transition-state theory on r²SCAN+rVV10 gives the reaction Si-O + H2S → Si-SH + H-O of one molecule with one Si-O bond in amorphous SiO2 with one OH group per six Si atoms (Si36O75H6 model) (scission of one 1.61 Å bond chosen for its low-energy product, with 4 O around the attacked silicon and 2 Si subtending 141° at the leaving oxygen) (remark: not checked against measurements; the glass is a bond-switching model; no tunnelling or back reaction) a lg A at 900 °C (prefactor A in s⁻¹, incl. ZPVE contribution) of 12.7.